First-principles data

PBE+D3 run on SrB6 (space group Pm-3m, No. 221) finished: formation energy from the elements = -0.5 eV per atom; vs measured: formation enthalpy = -50.4 kcal/mol (298 K)